| Formula | Symmetry | System | Functional | Remark | Result |
|---|---|---|---|---|---|
| B4 zinc oxide | - | Sn-vacancy pair (SnZn–VZn), charge +2, spin 1, about Cs symmetry, nucleus: Zn with 4 O at 1.94 to 2.02 Å, 2.02 Å from the atom with the most spin, mean of 2 alike | PBEsol on HSE06 geometries | - | zinc-67 nuclear quadrupole coupling constant (NQCC) 9.01 MHz; Voronoi spin population of the atom 0.019 electrons |
| monoclinic IGZO | P2/m, monoclinic | Zn antisite on the In site (ZnIn), Ga and Zn ordered in rows, charge +1, spin 1, on the In site with 6 O at a mean 2.19 Å, about Cs symmetry, nucleus: Zn with 4 O at 1.95 to 2.06 Å, 2.06 Å from the atom with the most spin, mean of 2 alike | PBEsol on HSE06 geometries | - | zinc-67 nuclear quadrupole coupling constant (NQCC) 15.3 MHz; Voronoi spin population of the atom 0.040 electrons |
| diamond cubic silicon | Fd-3m, cubic | Ge-Zn pair (GeSi–ZnSi), charge -1, spin 1/2, about Cs symmetry, nucleus: Zn with 3 Si at 2.35 Å and 1 Ge at 2.55 Å, part of the defect, 2.55 Å from the atom with the most spin | PBEsol on HSE06 geometries | sensitive to the k-mesh | zinc-67 nuclear quadrupole coupling constant (NQCC) 32.1 MHz; Voronoi spin population of the atom 0.093 electrons |
| hexagonal gallium nitride | - | Zn on the Ga site (ZnGa), charge 0, spin 1/2, about Cs symmetry, nucleus: Zn with 4 N at 1.98 to 2.15 Å, part of the defect, 2.15 Å from the atom with the most spin | HSE06 | - | zinc-67 nuclear quadrupole coupling constant (NQCC) 39.2 MHz; asymmetry parameter η 0.00; Voronoi spin population of the atom 0.036 electrons; l = 0 projected spin population in the atom's PAW sphere -0.012 electrons; p-projected spin magnetization within the atom's PAW sphere 0.012 electrons; d contribution to the site's PAW-sphere spin magnetisation 0.040 electrons |